Computed values

crystal & system & method & remark & result \\
\hline
a-La$_{2}$O$_{3}$ & reaction La-O + HCl → La-Cl + H-O of one molecule with one La-O bond, at one 2.82 Å bond picked as typical, with the attacked La bonded to 6 O, and the leaving O to 5 La at angles of 81°, 85°, 93° and 175° to the bond & PBE0-D3(BJ) on r²SCAN+rVV10 geometries & the same calculation in r2SCAN+rVV10 missed its lab check on reaction energies; a learned potential made the glass; other bonds change too; the search is unsure in glasses with a metal; the molecule falls apart with no barrier; the attacked bond doesn't fully break & ΔE$_{rxn}$ (vs. free molecule + empty glass, negative = favourable) -1.94 eV \\
the reaction CH3CH2OH* → CH3CHOH* + H* on Ru(0001) precovered with 9.8 O per nm² & 1.02 nm² cell & RPBE//rev-vdW-DF2 & not checked against measurements & energy of reaction with all species adsorbed separately 1.10 eV \\
elementary step CH$_{3}$CH$_{2}$OH* → CH$_{2}$CH$_{2}$OH* + H* on Br-covered Mo(110) with 5.3 preadsorbed Br atoms per nm² & cell cross-section 1.12 nm^2 & rev-vdW-DF2 & not checked against measurements; the layer rearranges into a higher form than its reference, and a lower one may exist & energy of reaction with all species adsorbed separately -0.04 eV \\
LiF(100) surface & ligand transfer F* + Ga(CH3)3 → CH3* + GaF(CH3)2, which hands CH3 to a top Li atom (originally bonded to 5 F), 1.18 nm^2 surface supercell & ωB97M-V//r²SCAN+rVV10 & not checked against measurements; the ligand ends on another atom & reaction energy from the separated reactants to the separated products 2.24 eV \\
loss of Cl from Al(N(CH$_{3}$)$_{2}$)3Cl* to form Al(N(CH$_{3}$)$_{2}$)3* + Cl* on the RuAl(110) facet with a mixed aluminum–ruthenium top layer & - & r²SCAN+rVV10//rev-vdW-DF2 & this method puts whole depositions too far uphill; the slab's lower magnetic state isn't used & energy of reaction with all species adsorbed separately -0.34 eV \\
the reaction Pt(CH3)2(CO)2* + H* → Pt(CH3)(CO)2* + CH4* on Pt(111) & - & RPBE//rev-vdW-DF2 & this method puts whole depositions too far uphill; a ligand is bound by another atom than usual & energy of reaction with all species adsorbed separately -0.38 eV \\
the reaction Al(N(CH3)2)2F* → Al(N(CH3)2)F* + N(CH3)2* on Al-terminated Ni2Al3(10-11) & - & r²SCAN+rVV10//rev-vdW-DF2 & this method puts whole depositions too far uphill & energy of reaction with all species adsorbed separately 0.28 eV \\
reaction Ir(cyclo[CCH2CH2CHCHCH2CH2CH])(MeCp)* → Ir(MeCp)* + cyclo[CCH2CH2CHCHCH2CH2CH]* on Ir(111) precovered with 3.7 N per nm² & cell cross-section 1.61 nm^2 & rev-vdW-DF2 & this method puts whole depositions too far uphill; an adsorbate's ring lies on the surface, and has nearly left its metal & energy of reaction with all species adsorbed separately -0.31 eV \\
hydrogen-terminated silicon (110) with one Si-H bond per top-layer atom & etch step (*Si)SiCl3 → *SiCl + SiCl2(g) (SiCl2 leaving; once the site has reacted with 2 HCl), supercell cross-section 1.25 nm² & HSE06-D3(BJ)//r²SCAN+rVV10 with a CCSD(T) cluster correction & not checked against measurements; may include the relief of strain in an etched pit; other bonds change too & ΔE$_{rxn}$ to the adsorbed (pre-desorption) products -0.91 eV \\
a-In$_{2}$O$_{3}$ & reaction In-O + CH3OH → In-OCH3 + H-O of one molecule with one In-O bond, lowest-lying among such bonds considered & r²SCAN on r²SCAN+rVV10 geometries & the same calculation in r2SCAN+rVV10 missed its lab check on reaction energies; a learned potential made the glass; the search is unsure in glasses with a metal; the attacked bond doesn't fully break & ΔE$_{rxn}$ (vs. free molecule + empty glass, negative = favourable) 0.93 eV \\
a-La$_{2}$Si$_{2}$O$_{7}$ & reaction Si-O + H2S → Si-SH + H-O of one molecule with one Si-O bond, one bond selected for low product energy, r = 1.58 Å, CN(attacked Si) = 4 O, CN(leaving O) = 1 Si + 2 La, angles to the bond at the leaving atom 103° and 147° & rev-vdW-DF2 on r²SCAN+rVV10 geometries & the same calculation in r2SCAN+rVV10 missed its lab check on reaction energies; a learned potential made the glass; other bonds change too; the search is unsure in glasses with a metal; the molecule falls apart with no barrier; the attacked bond doesn't fully break & ΔE$_{rxn}$ (vs. free molecule + empty glass, negative = favourable) 0.63 eV \\
loss of one Cl atom from adsorbed SiCl$_{2}$F to the Si/Ti-terminated Ti$_{5}$Si$_{3}$(0001) surface, leaving SiClF* and Cl* & - & RPBE//rev-vdW-DF2 & not checked against measurements; the program warned about an electronic state & energy of reaction with all species adsorbed separately -1.12 eV \\
reaction Al(hfac)* → Al* + hfac* on Al/Cu-terminated θ-CuAl2(101) & hfac: hexafluoroacetylacetonate & RPBE//rev-vdW-DF2 & this method puts whole depositions too far uphill; the surface itself rearranges & energy of reaction with all species adsorbed separately 0.91 eV \\
amorphous WO3 & reaction W-O + H2 → W-H + H-O of one molecule with one W-O bond, at one 2.02 Å bond picked as typical, with the attacked W bonded to 5 O, and the leaving O to 2 W at an angle of 170° to the bond & r²SCAN on r²SCAN+rVV10 geometries & the same calculation in r2SCAN+rVV10 missed its lab check on reaction energies; a learned potential made the glass; other bonds change too; its cells are open ones, with large voids; the search is unsure in glasses with a metal; reducing the cations instead may be far more favourable; the attacked bond doesn't fully break & ΔE$_{rxn}$ (vs. free molecule + empty glass, negative = favourable) 0.65 eV \\
surface step Hf(CH$_{3}$O)* + H* → Hf* + CH$_{3}$OH* on a HfN(100) surface terminated by both Hf and N & - & rev-vdW-DF2 & this method puts whole depositions too far uphill & energy of reaction with all species adsorbed separately 2.20 eV \\
the reaction Mo(NH3)I2* → Mo(NH2)I2* + H* on Mo/N-terminated β-Mo2N(001) & - & optB88-vdW//rev-vdW-DF2 & this method puts whole depositions too far uphill; the program warned about an electronic state & energy of reaction with all species adsorbed separately -0.69 eV \\